First-principles data

the reaction Si(OSiH3)3-OH + HF + HCl (aq, Si-O cleavage, SiO2 cluster model) (associative mechanism, 3 additional explicit waters, preformed etchant complex at 1 mol/L) was studied in ωB97M-V/SMD//B3LYP-D4 (remark: this method missed its lab check), where its relative electronic energy of intermediate 3 (adduct, separated reactants as zero) equals -26.8 kJ/mol, its TS4 electronic energy for the H-transfer step referenced to the reactants at infinite separation equals -24.8 kJ/mol, its electronic energy change from the separate reactants to the fourth intermediate (adduct) equals -51.4 kJ/mol, its relative electronic energy of the Si–O bond-breaking transition state TS5 (separated reactants as zero) equals -49.3 kJ/mol and its electronic energy ΔE of the product complex referenced to the free reactants equals -77.7 kJ/mol.
Within ωB97M-V/SMD//B3LYP-D4, the aqueous silicon nitride etch step in which water breaks the Si-N bond of the model cluster Si(NH2)3-NHSiH3 with the help of F⁻ (explicit solvation by 3 further H2O, 1 mol dm⁻³ etchant, by an associative mechanism) (remark: this method missed its lab check) is found to have a relative electronic energy of intermediate 3 (adduct, separated reactants as zero) of -33.4 kJ/mol, a ΔE_elec of TS4 (Si–N cleavage) vs. separated reactants of -20.9 kJ/mol and an electronic energy ΔE of the product complex referenced to the free reactants of -71.6 kJ/mol.
Within ωB97M-V/SMD//B3LYP-D4, the aqueous cleavage of the In-O bond of In(OH)2(H2O)-OZn(OH)(H2O)2 (a cluster model of an oxide of In, Ga, Zn or Sn, such as IGZO or ITO) by H2O2 (keeping its O-O bond) (3 additional explicit waters, etchant concentration 1 mol/L, via initial coordination of the entering group to the metal) (remark: this method missed its lab check; includes the metal's uptake of water; the metal may hold too few waters; forms with a further bridge, which can be much lower, were left out) is found to have an electronic energy of the third intermediate relative to the separated reactants (with the bond whole and a new group other than water on the metal) of -46.4 kJ/mol, a ΔE_elec of TS4 (In–O cleavage) vs. separated reactants of -31.7 kJ/mol and an electronic energy ΔE of the product complex referenced to the free reactants of -54.9 kJ/mol.
Within ωB97M-V/SMD//B3LYP-D4, aqueous-phase silicon–oxygen bond scission by HF with H3O⁺ participation in silicon oxynitride modeled as the Si(NH2)3-OSiH3 cluster (associative mechanism, 3 additional explicit waters, preformed etchant complex at 1 mol/L) (remark: this method missed its lab check) is found to have a relative electronic energy of intermediate 3 (adduct, separated reactants as zero) of -192.2 kJ/mol, a TS4 electronic energy for the H-transfer step referenced to the reactants at infinite separation of -177.1 kJ/mol, an electronic energy change from the separate reactants to the fourth intermediate (adduct) of -177.0 kJ/mol, an electronic energy of the fifth transition state relative to the separated reactants (H transfer) of -157.1 kJ/mol, an electronic energy of the fifth intermediate (adduct) relative to the separated reactants of -167.8 kJ/mol and an electronic energy of the sixth transition state relative to the separated reactants (Si-O breaks) of -152.9 kJ/mol.
Within ωB97M-V/SMD//B3LYP-D4, the aqueous cleavage of the Si-O bond of SiF3-OB(OH)3⁻ (a cluster model of borosilicate glass) by HF (3 further explicit waters, etchant at 1 mol/L, associative path) (remark: this method missed its lab check) is found to have a relative electronic energy of intermediate 3 (adduct, separated reactants as zero) of -100.3 kJ/mol, a TS4 electronic energy for the H-transfer step referenced to the reactants at infinite separation of -86.6 kJ/mol, an electronic energy change from the separate reactants to the fourth intermediate (adduct) of -92.2 kJ/mol, a relative electronic energy of the Si–O bond-breaking transition state TS5 (separated reactants as zero) of -75.2 kJ/mol and an electronic energy ΔE of the product complex referenced to the free reactants of -84.5 kJ/mol.
the wet-etch step in which H3PO4 in water breaks the Si-N bond of the SiCN cluster model Si(NH2)3-NHCH3 (explicit solvation by 3 further H2O, 1 mol dm⁻³ etchant, by an associative mechanism) was studied in ωB97M-V/SMD//B3LYP-D4 (remark: this method missed its lab check), where its relative electronic energy of intermediate 3 (adduct, separated reactants as zero) equals -184.0 kJ/mol, its ΔE_elec of TS4 (Si–N cleavage) vs. separated reactants equals -126.6 kJ/mol and its electronic energy ΔE of the product complex referenced to the free reactants equals -239.0 kJ/mol.
the aqueous Si(OH)3-CH2SiH3 + H3PO4 reaction (Si-C cleavage, SiC or SiCO cluster model) (1 M etchant, +3 explicit H2O, dissociative route) was studied in ωB97M-V/SMD//B3LYP-D4 (remark: this method missed its lab check), where its electronic energy of the third intermediate relative to the separated reactants (with the bond broken and nothing in its place) equals 64.2 kJ/mol, its electronic energy of the fourth transition state relative to the separated reactants (Si-O forms) equals 66.9 kJ/mol and its electronic energy ΔE of the product complex referenced to the free reactants equals -123.1 kJ/mol.
the aqueous cleavage of the Si-O bond of SiF3-OSiH3 (a cluster model of SiO2) by HCl (3 further explicit waters, etchant at 1 mol/L, its parts already together, associative path) was studied in ωB97M-V/SMD//B3LYP-D4 (remark: this method missed its lab check), where its relative electronic energy of intermediate 3 (adduct, separated reactants as zero) equals -20.1 kJ/mol, its electronic energy of the fourth transition state relative to the separated reactants (Si-O breaks and H transfer) equals 15.4 kJ/mol and its electronic energy ΔE of the product complex referenced to the free reactants equals -4.3 kJ/mol.
the cleavage of the Si–N bond of the silicon nitride cluster model Si(NH2)2F-NHSiH3 by HCl in aqueous solution (associative mechanism, 3 additional explicit waters, preformed etchant complex at 1 mol/L) was studied in ωB97M-V/SMD//B3LYP-D4 (remark: this method missed its lab check), where its relative electronic energy of intermediate 3 (adduct, separated reactants as zero) equals -132.8 kJ/mol, its electronic energy of the fourth transition state relative to the separated reactants (Si-Cl forms) equals -73.3 kJ/mol, its electronic energy change from the separate reactants to the fourth intermediate (adduct) equals -85.4 kJ/mol, its relative electronic energy of the Si–N bond-breaking transition state TS5 (separated reactants as zero) equals -58.0 kJ/mol and its electronic energy ΔE of the product complex referenced to the free reactants equals -100.3 kJ/mol.
the aqueous cleavage of the Si-O bond of SiF3-OSi(OSiH3)3 (a cluster model of SiO2) by acid hydrolysis with H3O⁺ (3 further explicit waters, etchant at 1 mol/L, associative path) was studied in ωB97M-V/SMD//B3LYP-D4 (remark: this method missed its lab check; probably too high, as the hydronium must stay beside the bond), where its relative electronic energy of intermediate 3 (adduct, separated reactants as zero) equals -21.9 kJ/mol, its ΔE_elec of TS4 (Si–O cleavage) vs. separated reactants equals -20.3 kJ/mol and its electronic energy ΔE of the product complex referenced to the free reactants equals -21.0 kJ/mol.
HF attack in water that cleaves the Si–O bond of SiF3-OAs(OH)2 (a molecular model of arsenic-doped oxide) (explicit solvation by 3 further H2O, 1 mol dm⁻³ etchant, by an associative mechanism) was studied in ωB97M-V/SMD//B3LYP-D4 (remark: this method missed its lab check), where its relative electronic energy of intermediate 3 (adduct, separated reactants as zero) equals -82.1 kJ/mol, its TS4 electronic energy for the H-transfer step referenced to the reactants at infinite separation equals -57.9 kJ/mol, its relative electronic energy of the Si–O bond-breaking transition state TS5 (separated reactants as zero) equals -54.3 kJ/mol and its electronic energy ΔE of the product complex referenced to the free reactants equals -88.8 kJ/mol.